First-principles data

Mo (Im-3m), free-standing 0.67 nm thick (110) film, 3 atomic layers, with 7.1 N atoms/nm² adsorbed in an ordered layer on the top face | RPBE on rescaled r2SCAN geometries (remark: not checked against measurements) | adsorption energy per N atom (against ½ N2, negative if bound, without zero-point energy): -1.30 eV